DFT results

HfO2 (polar orthorhombic Pca2₁) doped with Ba on 3.12% of the cation sublattice and charge-balanced by vacancies on 1.56% of O sites, Hf31BaO63 SQS supercell, one configuration, matched to the polar phase's (001) plane at +3% biaxial strain, own lowest-energy orientation
functional: HSE06 on r2SCAN+rVV10 geometries
remark: not checked against measurements
energy relative to the polar orthorhombic Pca2_1 film: -23.2 meV per formula unit

t-ZrO2:Y (P42/nmc) with 6.25% Y on the cation sublattice and 1.56% charge-compensating V_O on the O sublattice, Zr30Y2O63 SQS supercell, one configuration, matched to the polar phase's (111) plane at -3% biaxial strain, own lowest-energy orientation
functional: GGA-PBEsol
remark: the same calculation in r2SCAN+rVV10 missed its lab check; the tetragonal cell is distorted, and is tetragonal only on average
energy relative to the polar orthorhombic Pca2_1 film: -45.4 meV per formula unit

HfO2 in the centrosymmetric, antipolar orthorhombic Pbca structure, epitaxial constraint: polar phase (011), biaxial strain -3%, orientation chosen by lowest energy for this phase
functional: r²SCAN
remark: not checked against measurements
energy relative to the polar orthorhombic Pca2_1 film: -21.9 meV per formula unit

antipolar Pbca-ZrO2 with 6.25% of the host cations replaced by titanium, Zr30Ti2O64 SQS supercell, one configuration, matched to the polar phase's (111) plane at -1% biaxial strain, own lowest-energy orientation
functional: GGA-PBEsol
remark: not checked against measurements
energy relative to the polar orthorhombic Pca2_1 film: -12.9 meV per formula unit

Si-alloyed polar Pca2₁ ZrO2 with Si on 6.25% of cation sites, Zr30Si2O64 SQS supercell, one configuration, matched to the polar phase's (001) plane at -3% biaxial strain, own lowest-energy orientation
functional: r2SCAN+rVV10
remark: not checked against measurements
energy relative to the polar orthorhombic Pca2_1 film: -31.3 meV per formula unit

ZrO2 (polar orthorhombic Pca2₁) doped with Ba on 3.12% of the cation sublattice and charge-balanced by vacancies on 1.56% of O sites, Zr31BaO63 SQS supercell, one configuration, matched to the polar phase's (111) plane at 0% biaxial strain, own lowest-energy orientation
functional: r2SCAN+rVV10
remark: not checked against measurements
energy relative to the polar orthorhombic Pca2_1 film: 0.0 meV per formula unit

Hf0.5Zr0.5O2 (polar orthorhombic Pca2₁) doped with Y on 6.25% of the cation sublattice and charge-balanced by vacancies on 1.56% of O sites, Hf15Zr15Y2O63 SQS supercell, one configuration, matched to the polar phase's (001) plane at +1% biaxial strain, own lowest-energy orientation
functional: HSE06 on r2SCAN+rVV10 geometries
remark: not checked against measurements
energy relative to the polar orthorhombic Pca2_1 film: -4.4 meV per formula unit

Gd:ZrO2 in the antipolar Pbca phase, 6.25 cation% Gd, with compensating V_O on 1.56% of O sites, Zr30Gd2O63 SQS supercell, one configuration, matched to the polar phase's (001) plane at -1% biaxial strain, own lowest-energy orientation
functional: r²SCAN
remark: not checked against measurements
energy relative to the polar orthorhombic Pca2_1 film: -8.0 meV per formula unit

polar Pca2₁ phase of ZrO2 with 6.25 cat.% Y and 6.25 cat.% Ta, Zr28Y2Ta2O64 SQS supercell, one configuration, matched to the polar phase's (001) plane at 0% biaxial strain, own lowest-energy orientation
functional: r²SCAN
remark: not checked against measurements
energy relative to the polar orthorhombic Pca2_1 film: 0.0 meV per formula unit

Ti-alloyed polar Pca2₁ Hf0.5Zr0.5O2 with Ti on 6.25% of cation sites, Hf15Zr15Ti2O64 SQS supercell, one configuration, matched to the polar phase's (001) plane at -1% biaxial strain, own lowest-energy orientation
functional: r2SCAN+rVV10
remark: not checked against measurements
energy relative to the polar orthorhombic Pca2_1 film: 0.0 meV per formula unit

monoclinic (P21/c) HfO2 with uncompensated vacancies on 1.56% of the O sites, clamped to the polar phase's (001) plane at -2% biaxial strain, in its own lowest orientation, Hf32O63 cell
functional: HSE06 on r2SCAN+rVV10 geometries
remark: not checked against measurements
energy relative to the polar orthorhombic Pca2_1 film: -50.7 meV per formula unit

antipolar Pbca-Hf0.5Zr0.5O2 with 6.25% of the host cations replaced by germanium, Hf15Zr15Ge2O64 SQS supercell, one configuration, matched to the polar phase's (111) plane at 0% biaxial strain, own lowest-energy orientation
functional: GGA-PBEsol
remark: not checked against measurements
energy relative to the polar orthorhombic Pca2_1 film: 12.3 meV per formula unit